Within MACE-MPA-0+D3(BJ) (machine-learned potential), La3Sc2N5 in C2/m (+0.5% biaxial strain in the (001) plane) is found to have a V/N of 15.3 Å^3/atom.